Task: estimate the DFT (r2SCAN) result for the (101̄1) surface plane of rhombohedral Fe₃Ga₂ (No. 166) (film thickness 10.1 Å).
Answer: magnetic moment 1.5 μB/atom